First-principles data

r2SCAN meta-GGA gives ordered SrIn0.8Ga0.2 (space group P4/mmm) an E_form of -0.51 eV/atom.
r2SCAN meta-GGA predicts that SrMgZnSi2 (space group I-4m2) has an E_form of -0.36 eV/atom.
r2SCAN+U predicts that ScInMo2O8 (space group P-3m1) has an E_form of -2.25 eV/atom.
r2SCAN+rVV10 predicts that NaLi2SbBr6 (space group R3) has an E_form of -1.30 eV/atom.
r2SCAN meta-GGA predicts that Zr3CoRh2 (space group Cmmm) has an E_form of -0.64 eV/atom.
r2SCAN+U predicts that NiTi2(PO4)3 (space group R-3c) has an E_form of -2.63 eV/atom.
r2SCAN meta-GGA predicts that MoFeRhPt (space group I-4m2) has an E_form of -0.25 eV/atom.
r2SCAN meta-GGA gives Sc4Ti2Ge3N3 (space group C2/c) an E_form of -1.40 eV/atom.
r2SCAN meta-GGA gives CaIrGa4 (space group Pmma) an E_form of -0.55 eV/atom.
r2SCAN meta-GGA predicts that Cu2HfTe2Se (space group C2/m) has an E_form of -0.65 eV/atom.
r2SCAN meta-GGA gives Pd4Ga3Si (space group R3) an E_form of -0.61 eV/atom.
r2SCAN+rVV10 predicts that Cr(C3H6O)2(SCN)2 (space group P-1) has an E_form of -0.27 eV/atom.
r2SCAN+rVV10 gives LiPbSeI (space group R3m) an E_form of -0.97 eV/atom.
r2SCAN meta-GGA predicts that BaAu2O4 (space group I41/a) has an E_form of -1.22 eV/atom.
r2SCAN meta-GGA predicts that Ca3Zn4Ga4 (space group Immm) has an E_form of -0.43 eV/atom.
r2SCAN meta-GGA gives LaMgAg (space group P-62m) an E_form of -0.27 eV/atom.
r2SCAN meta-GGA gives Ca2LaIn9 (space group P4/mmm) an E_form of -0.47 eV/atom.
r2SCAN+U predicts that Mg30FeSnO32 (space group P4/mmm) has an E_form of -2.88 eV/atom.
r2SCAN meta-GGA gives TaCo3B2 (space group P6/mmm) an E_form of -0.33 eV/atom.
r2SCAN+rVV10 gives C15H12FN3O (space group P21) an E_form of -0.09 eV/atom.
r2SCAN meta-GGA gives TaV3C (space group Pnma) an E_form of -0.37 eV/atom.
r2SCAN meta-GGA gives Rh6Zn5Sb (space group Immm) an E_form of -0.51 eV/atom.
r2SCAN meta-GGA predicts that Ca3Th2HfP6 (space group C2/m) has an E_form of -1.54 eV/atom.
r2SCAN meta-GGA predicts that germanium triphosphide (space group Pmm2) has an E_form of 0.12 eV/atom.